{"formula": "layered perovskite Rb2MgF4", "xc": "DFT (r2SCAN)", "ab-plane effective electron mass [m_0]": 0.51, "electron effective mass m_e* along the c direction [m_0]": 0.55}
{"formula": "orthorhombic V4W3Al", "sg": "Pmmm", "xc": "DFT (r2SCAN)", "V 3d PDOS at E_F (states/eV/V atom)": 0.74, "W 5d PDOS at E_F (states/eV/W atom)": 0.36, "Al 3p PDOS at E_F (states/eV/Al atom)": 0.23}